{"formula": "HfZr2Au", "sg": "P4/mmm", "xc": "HISS", "remark": "without LO-TO splitting", "highest Γ-point phonon frequency [cm^-1]": 177}
{"formula": "WC-type ZrS", "sg": "P-6m2", "case": "+1% biaxial strain in the (10-10) plane", "xc": "PET-OMAD-S (machine-learned potential)", "remark": "without LO-TO splitting", "highest Γ-point phonon frequency [cm^-1]": 323}
{"formula": "HfRuRhGa", "sg": "F-43m", "case": "+1.5% biaxial strain in the (001) plane", "xc": "PET-OMat-S (machine-learned potential)", "remark": "without LO-TO splitting", "highest Γ-point phonon frequency [cm^-1]": 205}
{"formula": "SrB2C2", "sg": "I4/mcm", "xc": "r²SCAN", "remark": "without LO-TO splitting", "highest Γ-point phonon frequency [cm^-1]": 1247}